DFT results

The reaction P=O + H2O → P(OH)-OH of one molecule with one P=O bond in PSG with a 1:8 P:Si atomic ratio (modeled as Si₃₂P₄O₇₄) (at one 1.45 Å bond picked for a low transition state, with the attacked P bonded to 4 O, and the double bond's O to 1 P, in the product) was studied in r2SCAN+rVV10 (remark: the glass is a bond-switching model), where its net Bader charge of the phosphorus atom under attack equals 3.77 e, its Bader charge of the double-bond O equals -1.37 e, its AIM charge on the oxygen atom from the reactant molecule equals -1.40 e and its Bader charge on the transferred H atom equals 0.64 e.